Compound, Space group, System, Method, Remark, Result
Ag3Au (0001) surface, #194, d_slab = 4.7 Å, RPBE, -, WF 4.61 eV
MoSnO5, #11, "2D slab, 1 layer thick", rev-vdW-DF2, -, E_vac − E_VBM 8.46 eV
Si2CGe (100) surface, #31, d_slab = 5.2 Å, LDA, doubtful: it includes the strain energy of another functional's geometry, surface energy γ 1.53 J m-2
ScNbS4, P2/m, -, optB88-vdW, -, average volume per atom 21.1 Å³ per atom
Cd5S4Se, Imm2, "(100) surface, 4.2 Å film", PBEsol+D3, doubtful: it includes the strain energy of another functional's geometry, surface energy γ 0.57 J m-2
MoWTaP3, #38, -, PBE, -, DOS near EF (about ±0.4 eV) 0.406 states/eV per atom
In2CS, #160, -, PBE, without LO-TO splitting, highest-frequency Γ mode without LO–TO splitting 510 cm⁻¹
La3Ni2B2N3, I4/mmm, "(100) surface, 5.6 Å film", PBEsol, -, surface energy γ 1.73 J m-2
GaTeCl, Pnnm, "sheet, 1 layer", PBE+D3, -, E_vac − E_VBM 6.52 eV
NiCoB2 (100) surface, #31, d_slab = 7.4 Å, r²SCAN+rVV10, -, electronic DOS g(EF) 0.618 states/eV per atom
Hf5C2N3, #139, -, PBE, -, DOS near EF (about ±0.2 eV) 0.230 states/eV per atom
Zn5Mg3Te8, #8, -, PBEsol, doubtful: it includes the strain energy of another functional's geometry, mixing enthalpy with respect to P63mc MgTe and P63mc ZnTe 15.82 meV atom⁻¹
AlGaInP3 (010) surface, #8, d_slab = 3.9 Å, r²SCAN, -, EA 3.58 eV
LiCo3Fe3Ge4, R3m, -, rSCAN, -, net magnetic moment μ 0.91 μ_B/atom
In2Sc3N5, #139, -, PBEsol, -, E_form -1.14 eV per atom
In6AlGaP8, Pm, -, GFN1-xTB (tight binding), -, longitudinal acoustic velocity (polycrystalline average) 4.984 km s⁻¹; transverse elastic wave velocity in the polycrystal 2.547 km s⁻¹; Debye temperature (elastic) 289.8 K